DFT results

Calculations on triclinic F₆GeRh (P1̄) with r2SCAN yield a valence band effective density of states Nv at 300 K of 3.1e+20 cm^-3, a ΔE to next VB (same spin) of 0.28 eV and an energy offset to the valence-band maximum of the other spin channel of 0.12 eV.

With r2SCAN+U, we obtain for cubic Ni₃O₁₂SrTi₄ (Im3̄) a valence band effective density of states Nv at 300 K of 5.5e+19 cm^-3, a ΔE to next VB (same spin) of 0.00 eV and an energy offset to the valence-band maximum of the other spin channel of 0.80 eV.

With r2SCAN, we obtain for rhombohedral Li₄PuSc₃Se₈ (R3̄m) a valence band effective density of states Nv at 300 K of 4e+19 cm^-3, a ΔE to next VB (same spin) of 0.03 eV and an energy offset to the valence-band maximum of the other spin channel of 0.95 eV.

With r2SCAN+rVV10, we obtain for C18H20CuN6O10 (P-1) a valence band effective density of states Nv at 300 K of 3.9e+20 cm^-3, a ΔE to next VB (same spin) of 0.68 eV and an energy offset to the valence-band maximum of the other spin channel of 0.39 eV.

Calculations on triclinic C₈H₆EuNO₈ (P1̄) with r2SCAN+rVV10 yield a valence band effective density of states Nv at 300 K of 3.6e+20 cm^-3, a ΔE to next VB (same spin) of 0.01 eV and an energy offset to the valence-band maximum of the other spin channel of 0.16 eV.

Calculations on rhombohedral HISeU (R3m) with r2SCAN+rVV10 yield a valence band effective density of states Nv at 300 K of 6.5e+20 cm^-3, a ΔE to next VB (same spin) of 0.00 eV and an energy offset to the valence-band maximum of the other spin channel of 1.04 eV.

Calculations on RbTl2CrBr6 (R-3) with r2SCAN+U+rVV10 yield a valence band effective density of states Nv at 300 K of 2.3e+19 cm^-3, a ΔE to next VB (same spin) of 0.31 eV and an energy offset to the valence-band maximum of the other spin channel of 0.20 eV.

Calculations on RbMnPuO6 (P312) with r2SCAN yield a valence band effective density of states Nv at 300 K of 2.5e+20 cm^-3, a ΔE to next VB (same spin) of 0.00 eV and an energy offset to the valence-band maximum of the other spin channel of 0.46 eV.